{"formula": "triclinic NbSe2I2", "sg": "P-1", "xc": "HSE06+D3", "average volume per atom [A^3/atom]": 28.0}
{"formula": "LiZnAlF6", "sg": "P-421m", "xc": "r²SCAN", "average volume per atom [A^3/atom]": 10.2}
{"formula": "PbHfF8", "sg": "I-4m2", "xc": "r2SCAN+rVV10", "average volume per atom [A^3/atom]": 12.3}
{"formula": "hexagonal Ba2(BH4)P", "sg": "P6_3mc", "xc": "r²SCAN", "average volume per atom [A^3/atom]": 18.5}